Computed values

* tetragonal K<sub>2</sub>PdCl<sub>4</sub> (P4/mmm), (100)-oriented surface, terminated by half a plane of K, with 2 Cl beneath, from the bulk band edges: HSE06 hybrid DFT CBM depth below vacuum 2.59 eV
* Ba3ThSe5S2 (Imm2), P on S's site: r²SCAN+rVV10 with HSE06 band edges zero-phonon line (ZPL) for electron capture at q = 0 1.32 eV, lattice relaxation energy for electron capture by the 0 charge state 0.47 eV, average phonon energy ⟨ħω⟩ for electron trapping at a defect of charge 0 23 meV, Huang–Rhys factor S (lower bound, electron capture, q = 0) 20.3, classical nonradiative multiphonon (NMP) barrier for electron capture in charge state 0 0.38 eV, E<sub>em</sub> (radiative e⁻ capture, initial charge 0) 0.85 eV
* monoclinic Ca<sub>3</sub>Ir<sub>2</sub>C (C2/c), (111)-oriented surface, Ca-terminated, with Ca and Ca beneath: r2SCAN meta-GGA specific surface energy 0.83 J/m^2
* SrSn(PO4)2 (C2/c), Cl on O's site, site 8f at 0.05 0.28 0.1, in the growth that favours it most: r²SCAN with HSE06 band edges charge-state +1 formation energy (E<sub>F</sub> at the VB maximum) -1.98 eV, charge-state 0 formation energy (E<sub>F</sub> at the VB maximum) 2.61 eV, charge-state -1 formation energy (E<sub>F</sub> at the VB maximum) 6.69 eV
* cubic MgWRu<sub>2</sub> (Fm-3m), (111)-oriented surface, Ru-terminated, with W beneath: r2SCAN meta-GGA electron work function 4.63 eV
* sulvanite-type Cu<sub>3</sub>VSe<sub>4</sub>, Cu<sub>i</sub>: HSE06 hybrid DFT E(1+/0) - E<sub>VBM</sub> 0.81 eV, E<sub>CBM</sub> - E(1+/0) 0.92 eV, E(0/1−) - E<sub>VBM</sub> 1.05 eV, E<sub>CBM</sub> - E(0/1−) 0.68 eV
* monoclinic Rb<sub>4</sub>P<sub>2</sub>S<sub>6</sub>·6H<sub>2</sub>O (P2<sub>1</sub>/c), (010)-oriented surface, RbO-terminated, with SH<sub>2</sub> beneath, from the bulk band edges: r2SCAN meta-GGA IP 5.09 eV
* monoclinic CuSi<sub>2</sub>P<sub>3</sub> (Cc), C<sub>P</sub>, Wyckoff 4a (0.12, 0.25, 0.88), at the chemical potential limit that most favors the defect: r²SCAN with HSE06 band edges formation energy with the Fermi level at midgap 1.40 eV